formula  symmetry  system  theory  remark  result
Mo(CO)3* dissociation into Mo(CO)2* and CO* on Mo(321)  -  -  rev-vdW-DF2  this method puts whole depositions too far uphill  energy of reaction with all species adsorbed separately -0.20 eV
AlCl3* on Al/Rh-terminated RhAl(110)  -  -  detailed balance with unit sticking on r²SCAN+rVV10//rev-vdW-DF2  the same calculation in rev-vdW-DF2 missed its lab check on binding energies  log10(k_d/s⁻¹) for desorption at 200 °C -5.7; log10(k_d/s⁻¹) for desorption at 300 °C -1.9; log10(k_d/s⁻¹) for desorption at 400 °C 0.7
anatase-phase TiO2 with 2 B substituted for Ti and 1 O atom removed in a cell of 12 formula units  -  lowest arrangement found, stress-free  r²SCAN+rVV10  this method missed its lab check; the rutile cell is partly reconstructed; the rutile cell can't hold a distortion that may lower it; these methods wrongly put other TiO2 phases below rutile  energy difference ΔE relative to the rutile structure 15.7 meV per formula unit
am-Ga2O3  -  interstitial H (charge 0; with a neutral H atom or a hole on O)  HSE06 on r²SCAN geometries  not checked against measurements; a learned potential made the glass; such forms are almost never the stable ones; some sites aren't minima in HSE06; some sites ionize in HSE06  σ of the entire EPR pattern (In, Ga and H hfs), avg. of 7 sites 20.6 mT; σ of the entire EPR pattern (In, Ga and H hfs), min of 7 sites 16.3 mT; square root of the second central moment of the full In, Ga and H EPR hyperfine pattern, maximum over 7 sites 24.9 mT; 1σ dispersion across 7 sites of the root-mean-square width of the complete electron paramagnetic resonance spectrum from In, Ga and H hyperfine couplings 3.7 mT
an adatom of Cl on free-standing monolayer 1T-ZrSe2  -  -  HSE06  a shallow level, mostly set by the cell's size; depends on the cell's size; one charge is never the lowest in HSE06 (negative U); such values missed their lab check  (0/-1) CTL above the VBM 0.19 eV; (0/-1) CTL below the CBM 1.02 eV; (0/-1) transition level referenced to vacuum -5.99 eV
gas-phase dissociation GaH3(SMe2) → GaH3 + Me2S  -  -  PBE0-D3(BJ)//ωB97X-D3(BJ)  not checked against measurements  dissociation energy at 0 K 0.79 eV
wurtzite ZnO with La on 8.33% of the cation sites and compensating vacancies on 4.17% of the cation sites  -  stress-free, one quasi-random Zn42La4O48 cell  r²SCAN+rVV10  not checked against measurements  electromechanical coupling coefficient k_t² 8.7 %
ionizing collision of an electron with a free ZrH3(SH) molecule producing ZrH2(SH) + H⁺ + 2e  -  -  B2GP-PLYP-D3(BJ)//ωB97X-D3(BJ)  not checked against measurements  thermochemical reaction threshold ΔE(0 K) 16.55 eV
gaseous Cu(iPr-amd)  -  iPr-amd: N,N'-diisopropylacetamidinato  PBE0-D3(BJ)  -  closest Cu-N separation between the central atom and its ligands 1.995 angstrom; largest Cu-N separation between central Cu and a ligand N 2.003 angstrom; intrinsic atomic orbital (IAO) charge of the central Cu atom 0.60 e; Q_Bader of the central Cu 0.56 e
amorphous In-Ga-Zn oxide (In:Ga:Zn = 1:1:2)  -  O atom (bonded to 1 In and 2 Ga at 1.83 to 2.11 Å), defect-free, quenched sample 4  r2SCAN  such values missed their lab check; a learned potential made the glass  electric quadrupole coupling constant C_Q of the O-17 nucleus 6.14 MHz; η_Q 0.50
orthorhombic nickel monosilicide  Pnma  freestanding 1.17 nm (010) film, 7 atomic layers  r2SCAN  this method missed its lab check on elements' work functions  WF 4.82 eV
GaAs(001)-β2(2×4), clean  -  reaction GaCH3(g) → GaCH3* (adsorption of a growth species), 2.55 nm² cell  rev-vdW-DF2//r²SCAN+rVV10  not checked against measurements; includes a rearrangement of the surface  adsorption energy (negative values indicate binding) -2.18 eV
Ge-doped t-Hf0.5Zr0.5O2 (P42/nmc, 6.25% Ge on cation sites)  -  clamped to the polar phase's (111) plane at -1% biaxial strain, in its own lowest orientation, one quasi-random Hf15Zr15Ge2O64 cell  PBEsol  the same calculation in r2SCAN+rVV10 missed its lab check; the tetragonal cell is distorted, and is tetragonal only on average  mean static relative permittivity at constant strain 35.6; static relative permittivity perpendicular to the film plane, strain held fixed, 4-fold axis inclined about 55° to the normal 34.0; smallest principal component of the clamped static dielectric tensor 20.3; ε_2^S (static, ε_1^S ≤ ε_2^S ≤ ε_3^S, principal values) 35.0; maximum principal static dielectric constant, strain-clamped 51.6
SiO2(101) (α-cristobalite, single SiOH: 4.9 nm⁻²)  -  C atom (in C4H12N2Si; bonded to 3 H and N; one of 3 alike) of the adsorbed product of the step O-SiH(NMe2)2* + H → O-SiH(NMe2)(NMeCH2)* + H2 (earlier: SiH(NMe2)3 binds at O-H and loses NMe2 as HNMe2), coverage 0.61 per nm²  r²SCAN+rVV10  the product may have lower forms  shortest C-H bond distance 1.09 angstrom; longest C–H bond 1.10 angstrom; bonded C–N distance 1.45 angstrom; vertical position with respect to the top non-H surface atom prior to adsorption 2.0 angstrom
gas-phase reaction LaF3 → LaF2 + F  -  -  ωB97M(2)//PBE0-D3(BJ)  not checked against measurements  BDE_298 639.8 kJ mol⁻¹
cubic zinc monoselenide  -  W interstitial (W_i)  HSE06  a lower state may be missing; a further charge may be stable; this method missed its lab check  q_max (stable charge states) 3 e; lowest stable charge state 0.00 e
amorphous InGaZnO4  -  In atom (bonded to 4 O; to 5 O without the defect; 2.76 Å from the defect) at an O vacancy holding one H (charge +1; as H on metal; the missing O was bonded to 3 In and 1 Zn; nearest metals Zn at 2.1 Å, In at 2.1 Å, In at 2.6 Å, In at 2.8 Å and Ga at 3.0 Å)  HSE06 on r²SCAN geometries  such values missed their lab check, which had only other elements; a learned potential made the glass; the structure isn't a minimum in HSE06  ¹¹⁵In C_Q -304 MHz
Ge(100)-(2×1), with one Cl on each dimer atom  -  etch step (*Ge)GeCl3 + *Ge-Cl → *Ge-*Ge + GeCl4(g), where the two that stay were already bonded before the step (GeCl4 leaving, with a neighbour's Cl; once the site has reacted with 2 HCl), 1.28 nm² cell  transition-state theory on RPBE//r²SCAN+rVV10  r2SCAN+rVV10 missed its lab check on barriers; includes the strain of a crowded layer  decimal logarithm of the rate constant for surmounting the barrier (s⁻¹) at T = 25 °C 7.2; decimal logarithm of the rate constant for surmounting the barrier (s⁻¹) at T = 250 °C 9.9; decimal logarithm of the rate constant for surmounting the barrier (s⁻¹) at T = 600 °C 11.4
initially bare Cu(111), after adding 9.1 Cl per nm²  -  one impact of a neutral 25 eV Ar atom, incident along the normal, on a line that passes 0.30 Å from Cu 0.5 Å below the top and 1.30 Å from Cu 2.5 Å below the top, slab at 0 K  r²SCAN molecular dynamics  one trajectory, not a mean  kinetic energy of the retained atoms at the end of the 202 fs run 5.84 eV; final potential energy gain after 202 fs 8.53 eV; energy extracted by the damping forces emulating the rest of the solid over the whole 202 fs run 7.81 eV
Ru(0001) (clean surface)  -  tetrakis(ethylmethylamido)hafnium adsorbed on a full inhibitor layer of pyridine (bound by pyridine → pyridine*; 2.5 per nm²), 1.57 nm² cell, gas at 10 Pa  transition-state theory on rev-vdW-DF2//r²SCAN+rVV10  not checked against measurements; the inhibitors move aside, over an unknown barrier; with estimated vibrations  lg θ_eq for molecular adsorption at 250 °C, with no reactions considered -15.9
monoclinic hafnium(IV) oxide  P2_1/c  O vacancy next to Nb substituting for Hf (V_O–Nb_Hf), on the O site with 3 Hf neighbours at a mean 2.08 Å, net spin 0 μB at charge +3 and 1 μB at charge +2  HSE06  the pair isn't bound at some charges; such values missed their lab check  lattice relaxation energy in charge state +3, starting from the relaxed structure of charge state +2 1.10 eV; mean number of phonons emitted (Huang–Rhys factor) on relaxing in charge state +3 from the charge +2 geometry 28; effective vibrational energy ħΩ of the charge +3 state along the +3/+2 configuration coordinate 33 meV; lattice relaxation energy in charge state +2, starting from the relaxed structure of charge state +3 1.12 eV; mean number of phonons emitted (Huang–Rhys factor) on relaxing in charge state +2 from the charge +3 geometry 27; effective vibrational energy ħΩ of the charge +2 state along the +3/+2 configuration coordinate 36 meV
gas-phase dissociation ZnMe(OSiH3)⁺ → Zn(OSiH3) + CH3⁺  -  -  ωB97M-V//ωB97X-D3(BJ)  not checked against measurements  ΔE_diss(0 K) 3.21 eV
cubic copper cobalt sulfide  Fd-3m  r2SCAN structure  LAK + Boltzmann transport with a constant mean free path  the same calculation in r2SCAN missed its lab check  n_H(295 K) from the magnitude of the mean Hall coefficient 1.03 ×10²² cm⁻³; 295 K Hall mobility per nm of MFP 2.98 cm²/(V s)
ZrF4 in its bulk form  C2/c  etch reaction ZrF4(s) + 2 H2(g) → ZrH2F2(g) + 2 HF(g)  RPBE//r²SCAN+rVV10  only r2SCAN+rVV10 has a lab check's verdict  overall energy of reaction per atom etched 4.72 eV